DFT results

| crystal | space group | method | formation energy per atom [eV/atom] |
|---|---|---|---|
| Ca6Cu14MgZn2Ag | R3m | PET-OMAD-S (machine-learned potential) | -0.13 |